Computed values

Within r2SCAN+rVV10, Mg$_{5}$CBi$_{2}$ in #164 is found to have a formation energy of -0.11 eV per atom.

Within DFT-r2SCAN, Ga$_{8}$Fe$_{4}$Sc in #139 is found to have a formation energy of -0.22 eV per atom.

Within DFT-r2SCAN, Re$_{3}$WC$_{2}$ in #187 is found to have a formation energy of -0.09 eV per atom.

Within r2SCAN+rVV10, RuPSe in #14 is found to have a formation energy of -0.56 eV per atom.

Within r2SCAN+rVV10, WMg$_{2}$Se$_{4}$ in #8 is found to have a formation energy of -1.04 eV per atom.

Within DFT-r2SCAN, Ni$_{4}$CoY in #216 is found to have a formation energy of -0.14 eV per atom.

GeMo2Te5 in R3m was studied in optB86b-vdW, where its formation energy equals -0.15 eV per atom.

Al$_{2}$Re$_{4}$Ce in #65 was studied in DFT-r2SCAN, where its formation energy equals -0.20 eV per atom.

ZrW2B6 in R-3m was studied in DFT-r2SCAN, where its formation energy equals -0.56 eV per atom.

Within DFT-r2SCAN, Nb$_{2}$TiMg in #6 is found to have a formation energy of 0.02 eV per atom.

Within DFT-r2SCAN, ScTi6Mn8AlH2 in P4/mmm is found to have a formation energy of -0.20 eV per atom.

Within r2SCAN+rVV10, Y2Mg3P4 in P-3m1 is found to have a formation energy of -1.19 eV per atom.

Within DFT-r2SCAN, AlMn$_{3}$Ti$_{4}$ in #166 is found to have a formation energy of -0.15 eV per atom.

Within DFT-r2SCAN, Nb$_{6}$Si in #12 is found to have a formation energy of -0.24 eV per atom.

Mg2IrO4 in Cmmm was studied in DFT-r2SCAN, where its formation energy equals -1.99 eV per atom.

InSnGeN3 in Pna21 (no spin) was studied in r2SCAN+rVV10, where its formation energy equals -0.08 eV per atom.

Co$_{2}$BaGeO$_{6}$ in #15 was studied in r2SCAN+U, where its formation energy equals -1.92 eV per atom.

NiZnY$_{2}$Se$_{5}$ in #194 was studied in r2SCAN+rVV10, where its formation energy equals -1.13 eV per atom.

ordered Hf$_{0.5}$Ti$_{0.5}$Mn$_{2}$ in #216 was studied in DFT-PBEsol, where its formation energy equals -0.24 eV per atom.

BaGa2TiO6 in C2/c was studied in DFT-r2SCAN, where its formation energy equals -2.70 eV per atom.

Within DFT-r2SCAN, RuNpMgO$_{6}$ in #4 is found to have a formation energy of -2.39 eV per atom.

Within DFT-r2SCAN, InPdCoSc in #216 is found to have a formation energy of -0.57 eV per atom.

Within r2SCAN+rVV10, Bi2CrSbS6 in Pmn21 is found to have a formation energy of -0.55 eV per atom.

Within r2SCAN+rVV10, Na2HgSn in P63/mmc is found to have a formation energy of -0.29 eV per atom.

Within DFT-r2SCAN, InTa3N6 in Pna21 is found to have a formation energy of -0.92 eV per atom.

MnGeTeO$_{6}$ in #14 was studied in r2SCAN+U+rVV10, where its formation energy equals -1.57 eV per atom.

Within r2SCAN+rVV10, GeTaSe$_{4}$ in #13 is found to have a formation energy of -0.59 eV per atom.

HfTa2O7 in C2/c was studied in DFT-r2SCAN, where its formation energy equals -3.29 eV per atom.

BiY$_{3}$O$_{6}$ in #1 was studied in r2SCAN+rVV10, where its formation energy equals -3.25 eV per atom.

ordered Hg$_{0.5}$Cd$_{0.5}$Te in #160 was studied in r2SCAN+rVV10, where its formation energy equals -0.34 eV per atom.

Nb$_{2}$La$_{3}$Ge$_{2}$ in #129 was studied in DFT-r2SCAN, where its formation energy equals -0.56 eV per atom.

Sc$_{2}$FeCuO$_{5}$ in #187 was studied in r2SCAN+U+rVV10, where its formation energy equals -2.73 eV per atom.